Formula; System; Theory; Remark; Elastic stiffness C11 [GPa]; Elastic stiffness C12 [GPa]; Elastic stiffness C13 [GPa]; Elastic stiffness C33 [GPa]; Elastic stiffness C44 [GPa]
GaN (wurtzite), Yb content 16.7% of cation sites; stress-free, one quasi-random Ga40Yb8N48 cell, single domain; r2SCAN+rVV10; not checked against measurements; 299; 136; 116; 291; 80